compound, symmetry, method, result, observed
Cs₄HgGa₂GeTe₈, Cc, r2SCAN, density 4.92 g/cm³; energy above competing phases 12 meV/atom; cohesive energy 2.71 eV/atom, -
Sc2AsSe, R-3m, r2SCAN, density 4.94 g/cm³; energy above competing phases 6 meV/atom; cohesive energy 5.12 eV/atom; states at Fermi level 0.42 per eV per atom, -
Ta3Nb3Te8, P-6, optB88-vdW, density 8.28 g/cm³; energy above competing phases 28 meV/atom; states at Fermi level 0.50 per eV per atom, -
CsErO₂, I4̄2d, r2SCAN, density 5.98 g/cm³; energy above competing phases 56 meV/atom, -
Y₂ZnGaSiAsO₂, R3m, r2SCAN+rVV10, density 5.37 g/cm³; energy above competing phases 122 meV/atom; cohesive energy 5.26 eV/atom, -
chalcopyrite CuAlTe₂, -, r2SCAN, density 5.24 g/cm³; energy above competing phases -35 meV/atom; cohesive energy 3.43 eV/atom, density = 5.5 g/cm³ (chalcopyrite)
HfNb₆Mo₅, P4/mmm, PBEsol, density 10.03 g/cm³; states at Fermi level 0.93 per eV per atom, -
Al7O3(PO4)5, P1, r2SCAN, density 2.27 g/cm³; energy above competing phases 54 meV/atom; cohesive energy 5.94 eV/atom, -
SnAs2, Pnma, r2SCAN, density 5.52 g/cm³; energy above competing phases 15 meV/atom; cohesive energy 3.04 eV/atom, -
In2Ti5O12, C2/m, revTPSS, density 4.64 g/cm³, -
Mg₃Rh₃In, R3̄m, r2SCAN, density 6.85 g/cm³; energy above competing phases 6 meV/atom; states at Fermi level 0.29 per eV per atom, -
PdBi2, Fm-3m, r2SCAN+rVV10, density 11.22 g/cm³; energy above competing phases -18 meV/atom; cohesive energy 3.40 eV/atom; states at Fermi level 0.34 per eV per atom, "PdBi2 (α, C2/m): density = 11.65 g/cm³ (X-ray density)"
LiSc₇B₈O₄, P3̄m1, r2SCAN, density 3.82 g/cm³; energy above competing phases 46 meV/atom; cohesive energy 6.34 eV/atom; states at Fermi level 0.24 per eV per atom, -
Bi5V3O15, P1, r2SCAN+U, density 7.40 g/cm³; energy above competing phases 17 meV/atom, -
AlSb₂O₆, P4₂/mnm, r2SCAN, density 5.99 g/cm³; energy above competing phases 149 meV/atom; cohesive energy 4.75 eV/atom; states at Fermi level 0.21 per eV per atom, -
CuBe₂BS₄, Pmc2₁, r2SCAN, density 3.21 g/cm³; energy above competing phases 3 meV/atom; cohesive energy 4.51 eV/atom, -
ordered Ga₀.₅Al₀.₅N, P3m1, r2SCAN, density 4.75 g/cm³; energy above competing phases 9 meV/atom; cohesive energy 5.13 eV/atom, -
CdNiO₂, R3̄m, r2SCAN+U, density 7.66 g/cm³; energy above competing phases 68 meV/atom, -
BiBeSiBO₆, Pca2₁, r2SCAN, density 5.59 g/cm³; energy above competing phases 91 meV/atom; cohesive energy 5.82 eV/atom, -
Ti₄Re₃, I4/mmm, PBEsol, density 11.84 g/cm³; energy above competing phases 36 meV/atom; states at Fermi level 0.91 per eV per atom, -
Rb2Si4O9, C2/m, r2SCAN, density 2.89 g/cm³; cohesive energy 5.89 eV/atom, Rb2Si4O9 (amorphous): density = 2.862 g/cm³
MgFe2O4, Fd-3m, r2SCAN+U, density 4.38 g/cm³; energy above competing phases 44 meV/atom, density = 4.51 g/cm³ (spinel)
Al₆Sb₄Te₃, Imm2, r2SCAN+rVV10, density 4.10 g/cm³; energy above competing phases 35 meV/atom; cohesive energy 3.48 eV/atom, -
OsIrGeAs3, Pm, r2SCAN+rVV10, density 11.11 g/cm³; energy above competing phases 47 meV/atom; cohesive energy 5.23 eV/atom, -
SrHfO₃, R3̄c, r2SCAN, density 7.61 g/cm³; energy above competing phases -44 meV/atom; cohesive energy 6.98 eV/atom, SrHfO3 (perovskite): density = 7.74 g/cm³ (from unit-cell volume)
Cu₂ZnGeTe₄, Pc, r2SCAN+rVV10, density 6.02 g/cm³; energy above competing phases 19 meV/atom; cohesive energy 3.20 eV/atom, "Cu2ZnGeTe4 (stannite, I-42m): density = 6.067 g/cm³ (300 K, X-ray)"
W₂O₅, C2/c, r2SCAN+U, density 9.02 g/cm³; energy above competing phases 59 meV/atom, -
VSbO₃, R3̄, r2SCAN+rVV10, density 4.99 g/cm³; energy above competing phases 37 meV/atom; cohesive energy 5.30 eV/atom, -
MgTeS₃, R3c, r2SCAN+rVV10, density 3.65 g/cm³; energy above competing phases 100 meV/atom; cohesive energy 3.29 eV/atom, -
YZnGe, P6₃/mmc, r2SCAN, density 6.24 g/cm³; energy above competing phases -68 meV/atom; cohesive energy 3.93 eV/atom; states at Fermi level 0.18 per eV per atom, -
TmGaSi, I4₁md, r2SCAN, density 7.81 g/cm³; energy above competing phases 6 meV/atom; states at Fermi level 0.14 per eV per atom, -
RhTe2, Pnnm, r2SCAN+rVV10, density 8.32 g/cm³; cohesive energy 4.04 eV/atom; states at Fermi level 0.753 per eV per atom, "RhTe2 (pyrite, Pa-3): density = 8.89 g/cm³ (polycrystal, X-ray density from lattice parameter)"